First-principles data

trigonal RhNi3Se8 (P-3m1, no. 164) / r2SCAN+D3(BJ) / density of states N(E) averaged over approximately E_F ± 0.4 eV: 0.365 states/eV per atom
trigonal BaLaAl2Ge2 (P-3m1, no. 164) / vdW-DF3-opt1 / density of states N(E) averaged over approximately E_F ± 0.4 eV: 0.460 states/eV per atom
tetragonal CaBi (P4/mmm, no. 123), C_i⁰ center, 32-atom cell / HSE06 (remark: doubtful) / density of states N(E) averaged over approximately E_F ± 0.4 eV: 0.300 states/eV per atom
A15 Nb3Ge, Pb_Ge center, 1 in 8 / SCAN+rVV10 / density of states N(E) averaged over approximately E_F ± 0.4 eV: 1.010 states/eV per atom
orthorhombic Mg5In (Cmmm, no. 65), Mg_In⁰ center, 36-atom cell / GAM / density of states N(E) averaged over approximately E_F ± 0.4 eV: 0.456 states/eV per atom
B2 RuAl (Pm-3m, no. 221), Pd_Ru center, 1 in 16 / SCAN+rVV10 / density of states N(E) averaged over approximately E_F ± 0.4 eV: 0.686 states/eV per atom
tetragonal TiNbSn4 (I4/mcm, no. 140) / r²SCAN / density of states N(E) averaged over approximately E_F ± 0.4 eV: 0.576 states/eV per atom
monoclinic Ba3Au2In7 (C2/m, no. 12) / BEEF-vdW / density of states N(E) averaged over approximately E_F ± 0.4 eV: 0.478 states/eV per atom
tetragonal PdNi2Sn (P4/mmm, no. 123), Cd_Pd center, 1 in 8 / r²SCAN (remark: doubtful: the average over energy may be far from the value at the Fermi level itself, and can even change the other way) / density of states N(E) averaged over approximately E_F ± 0.4 eV: 0.478 states/eV per atom
hexagonal Zr6FeGa2 (P-62m, no. 189), N_i⁰ center, 27-atom cell / GGA-PBEsol / density of states N(E) averaged over approximately E_F ± 0.4 eV: 0.950 states/eV per atom
trigonal Y3Pd2In3 (P31m, no. 157) / GGA-PBEsol / density of states N(E) averaged over approximately E_F ± 0.4 eV: 0.588 states/eV per atom
A15 Nb3In, Ta_Nb center, 1 in 24 / GGA-PBEsol / density of states N(E) averaged over approximately E_F ± 0.4 eV: 1.288 states/eV per atom
monoclinic Fe9Al15O32 (C2/m, no. 12), N_O center (site 11 of 12), 1 in 32 / GGA-PBEsol (remark: not the ground state) / density of states N(E) averaged over approximately E_F ± 0.4 eV: 0.429 states/eV per atom / spin polarization near E_F: -96.84 % / total magnetic moment per cell: 38 Bohr magnetons / maximum atom-resolved spin moment: 3.557 Bohr magnetons
tetragonal Ru2Al3 (I4/mmm, no. 139), As_Al center (next to 6 Al and 8 Ru), 6.67% As / SCAN+rVV10 / density of states N(E) averaged over approximately E_F ± 0.4 eV: 0.217 states/eV per atom
Y3Rh2AuIn3 (P-62m), Cd substituting for In, 16.7% Cd / r2SCAN-L / density of states N(E) averaged over approximately E_F ± 0.4 eV: 0.614 states/eV per atom
triclinic Sc6Ge2PS3 (P-1, no. 2), O_S center (site 1 of 2), 1 in 9 / LDA / density of states N(E) averaged over approximately E_F ± 0.4 eV: 0.289 states/eV per atom
Ca2BN (C2/m), neutral Ca interstitial, 24-atom cell / MS0 / density of states N(E) averaged over approximately E_F ± 0.4 eV: 0.325 states/eV per atom
monoclinic Sc3Fe8Ga (Cm, no. 8) / GAM / density of states N(E) averaged over approximately E_F ± 0.4 eV: 0.948 states/eV per atom / spin polarization near E_F: -51.68 % / maximum atom-resolved spin moment: 2.498 Bohr magnetons
hexagonal Hf4GeC2P (P-6m2, no. 187) / HISS / density of states N(E) averaged over approximately E_F ± 0.4 eV: 0.240 states/eV per atom
rhombohedral CaTi4O8 (R-3m, no. 166), v_Ti⁰ center (site 1 of 2), 26-atom cell / HSE06 / density of states N(E) averaged over approximately E_F ± 0.4 eV: 0.337 states/eV per atom
rhombohedral Mg3AuZn8 (R3m, no. 160), Ga_Zn center (site 2 of 4), 3.12% Ga / TM / density of states N(E) averaged over approximately E_F ± 0.4 eV: 0.267 states/eV per atom
Ca4Cu3Zn (Pmm2), neutral Zn vacancy, 32-atom cell / HSEsol / density of states N(E) averaged over approximately E_F ± 0.4 eV: 0.508 states/eV per atom
tetragonal FePt2Ni (P4/mmm, no. 123), substitutional vanadium impurity at the Ni site, 1 in 8 / SOGGA (remark: doubtful) / density of states N(E) averaged over approximately E_F ± 0.4 eV: 0.963 states/eV per atom / spin polarization near E_F: -52.48 % / total magnetic moment per cell: 34.28 Bohr magnetons / maximum atom-resolved spin moment: 3.146 Bohr magnetons
orthorhombic RuAg6IrPd (Imm2, no. 44) / TM / density of states N(E) averaged over approximately E_F ± 0.4 eV: 0.674 states/eV per atom / spin polarization near E_F: -22.05 % / maximum atom-resolved spin moment: 1.521 Bohr magnetons
Y2Ni4AlSi3 (P-4m2), neutral Al-on-Si antisite (4-fold site), 30-atom cell / r²SCAN / density of states N(E) averaged over approximately E_F ± 0.4 eV: 0.604 states/eV per atom
VWSi4 (P4/mmm) / GGA-PBEsol / density of states N(E) averaged over approximately E_F ± 0.4 eV: 0.309 states/eV per atom
tetragonal Nb2RhCo (P4/mmm, no. 123) / GGA-PBEsol / density of states N(E) averaged over approximately E_F ± 0.4 eV: 0.999 states/eV per atom
RhSn2 (I4/mcm), As substituting for Sn, 1 in 16 / r2SCAN+rVV10 / density of states N(E) averaged over approximately E_F ± 0.4 eV: 0.362 states/eV per atom
Ta7Ir (Pm-3), neutral Ta vacancy (12-fold site), 32-atom cell / HSE06 / density of states N(E) averaged over approximately E_F ± 0.4 eV: 0.611 states/eV per atom
tetragonal TaW6Mo (P4/mmm, no. 123), Nb_Ta center, 1 in 4 / r²SCAN / density of states N(E) averaged over approximately E_F ± 0.4 eV: 0.386 states/eV per atom
tetragonal Ca8As5S (I-4, no. 82), Sb_As center (site 2 of 2), 1 in 10 / LDA / density of states N(E) averaged over approximately E_F ± 0.4 eV: 0.458 states/eV per atom
cubic LaAg5 (F-43m, no. 216), Ag_La⁰ center, 24-atom cell / r²SCAN / density of states N(E) averaged over approximately E_F ± 0.4 eV: 0.426 states/eV per atom